Simulation summary

Formula & Space group & Method & Result \\
\hline
Sn$_{2}$YNaBr$_{8}$ & P2/m, #10 & r2SCAN+rVV10 & field gradient Vzz (Sn) -3.32 ×10²¹ V/m²; field gradient's asymmetry (Sn) 0.91 \\
In$_{2}$PbRb$_{2}$O$_{6}$ & C2/m, #12 & r2SCAN shifted to the HSE06 gap & onset of direct absorption at 1 per μm 3.51 eV; theoretical onset above band gap 0.44 eV; onset of direct absorption at 10 per μm 4.01 eV; direct absorption at 589 nm 0.00 per μm; efficiency of an ideal solar cell 0.5 μm thick by direct absorption 1.3 % \\
Ta3VRu2 & Cmmm & DFT-r2SCAN & unscreened plasma energy of free electrons 3.10 eV; least unscreened plasma energy over polarisations 2.97 eV; lowest plasmon 16.26 eV; sunlight absorbed by an opaque piece 38 %; daylight through a 10 nm film 15 %; width of hyperbolic range 0.00 eV \\
CuAg$_{5}$Se$_{4}$ & Immm, #71 & DFT-r2SCAN & formation energy -0.06 eV/atom \\
IrFe & Pm-3m, #221 & DFT-r2SCAN & mean Bader charge (Fe) 0.84 e; mean Bader charge (Ir) -0.84 e \\
Pt$_{2}$RhW & Pmmn, #59 & DFT-r2SCAN & field gradient Vzz (W) 8.79 ×10²¹ V/m²; field gradient's asymmetry (W) 0.77; field gradient Vzz (Rh) 5.61 ×10²¹ V/m²; field gradient's asymmetry (Rh) 0.84 \\
Y$_{2}$AtCl$_{2}$ & C2/m, #12 & r2SCAN+rVV10 & formation energy -1.85 eV/atom \\
V$_{5}$Sb & Cmmm, #65 & DFT-r2SCAN & states at Fermi level with spin-orbit coupling 0.74 per eV per atom \\